Calculated properties

Ni2ZrSn [Fm-3m] / r2SCAN / Drude plasma energy 4.0 eV / rms Fermi velocity 0.44 ×10⁶ m/s / electron–phonon coupling-weighted log-average phonon energy ħω_log 8.3 meV / Allen–Dynes root-mean-square phonon frequency ω2 11 meV / product λ⟨ω²⟩ of electron-phonon coupling strength and mean-square phonon energy 87 meV² / phonon energy ħω where cumulative λ(ω) reaches λ/2 7.8 meV
hcp Zn / r2SCAN / plasma energy ħω_p along a 8.6 eV / plasma frequency ωp along c 11 eV; vs measured: plasma energy 10 eV
TiPt8 [I4/mmm, #139] / PBEsol+SOC / Drude plasma energy 4.7 eV / rms Fermi velocity 0.36 ×10⁶ m/s / electron–phonon coupling-weighted log-average phonon energy ħω_log 14 meV / Allen–Dynes root-mean-square phonon frequency ω2 15 meV / product λ⟨ω²⟩ of electron-phonon coupling strength and mean-square phonon energy 75 meV² / phonon energy ħω where cumulative λ(ω) reaches λ/2 14 meV
Cu3Au-type ScPt3 / PBEsol+SOC / Drude plasma energy 4.6 eV / rms Fermi velocity 0.41 ×10⁶ m/s / electronic density of states N(EF) for both spin directions 0.75 per eV per atom / λ 0.30 / transport electron-phonon coupling constant 0.31 / phonon energy ħω where cumulative λtr(ω) reaches λtr/2 14 meV
Hf2Ga [I4/mcm, #140] / r2SCAN / plasma energy ħω_p along a 3.5 eV / plasma frequency ωp along c 5.4 eV
Sc2Ni2In [P4/mbm] / r2SCAN / plasma energy ħω_p along a 2.6 eV / plasma frequency ωp along c 4.7 eV
YCuGe [P6_3/mmc, #194] / r2SCAN / plasma energy ħω_p along a 3.0 eV / plasma frequency ωp along c 1.7 eV
Y6Mg5In [Cmmm, #65] / r2SCAN / Drude plasma energy 3.1 eV / rms Fermi velocity 0.31 ×10⁶ m/s / electron–phonon coupling-weighted log-average phonon energy ħω_log 14 meV / Allen–Dynes root-mean-square phonon frequency ω2 17 meV / product λ⟨ω²⟩ of electron-phonon coupling strength and mean-square phonon energy 110 meV² / phonon energy ħω where cumulative λ(ω) reaches λ/2 13 meV
Mo2GaC MAX phase / r2SCAN / Drude plasma energy 5.2 eV / rms Fermi velocity 0.50 ×10⁶ m/s / electronic density of states N(EF) for both spin directions 0.55 per eV per atom / λ 0.86 / transport electron-phonon coupling constant 0.86 / phonon energy ħω where cumulative λtr(ω) reaches λtr/2 19 meV
ZrMoGe [Pnma, #62] / r2SCAN / Drude plasma energy 3.0 eV / rms Fermi velocity 0.39 ×10⁶ m/s / electron–phonon coupling-weighted log-average phonon energy ħω_log 20 meV / Allen–Dynes root-mean-square phonon frequency ω2 22 meV / product λ⟨ω²⟩ of electron-phonon coupling strength and mean-square phonon energy 160 meV² / phonon energy ħω where cumulative λ(ω) reaches λ/2 21 meV
tau-boride Hf2Co21B6 / PBEsol / ωp for majority-spin electrons 2.1 eV / Fermi-level DOS of majority-spin electrons 0.17 per eV per atom / electron-phonon coupling strength in the majority-spin channel 0.13 / spin-resolved λtr for the majority channel 0.13 / plasma frequency of the minority-spin carriers 1.5 eV / minority-spin DOS at EF 0.63 per eV per atom
NiAs-type ScTe / r2SCAN / Drude plasma energy 3.1 eV / rms Fermi velocity 0.38 ×10⁶ m/s / electronic density of states N(EF) for both spin directions 0.67 per eV per atom / λ 0.34 / transport electron-phonon coupling constant 0.38 / phonon energy ħω where cumulative λtr(ω) reaches λtr/2 15 meV
BiSc3Te2 [I4/mmm] / r2SCAN / Drude plasma energy 4.3 eV / rms Fermi velocity 0.54 ×10⁶ m/s / electron–phonon coupling-weighted log-average phonon energy ħω_log 12 meV / Allen–Dynes root-mean-square phonon frequency ω2 14 meV / product λ⟨ω²⟩ of electron-phonon coupling strength and mean-square phonon energy 110 meV² / phonon energy ħω where cumulative λ(ω) reaches λ/2 12 meV
CrIr3 [Pm-3m, #221] / PBEsol / ωp for majority-spin electrons 6.6 eV / Fermi-level DOS of majority-spin electrons 0.50 per eV per atom / electron-phonon coupling strength in the majority-spin channel 0.51 / spin-resolved λtr for the majority channel 0.57 / plasma frequency of the minority-spin carriers 3.9 eV / minority-spin DOS at EF 0.18 per eV per atom
Pd4Au3In [I4/mmm] / PBEsol+SOC / Drude plasma energy 4.0 eV / rms Fermi velocity 0.72 ×10⁶ m/s / electron–phonon coupling-weighted log-average phonon energy ħω_log 11 meV / Allen–Dynes root-mean-square phonon frequency ω2 14 meV / product λ⟨ω²⟩ of electron-phonon coupling strength and mean-square phonon energy 14 meV² / phonon energy ħω where cumulative λ(ω) reaches λ/2 12 meV
EuCuSb [P6_3/mmc, #194] / PBEsol / ωp for majority-spin electrons 1.7 eV / Fermi-level DOS of majority-spin electrons 0.37 per eV per atom / electron-phonon coupling strength in the majority-spin channel 0.21 / spin-resolved λtr for the majority channel 0.22 / plasma frequency of the minority-spin carriers 0.60 eV / minority-spin DOS at EF 0.008 per eV per atom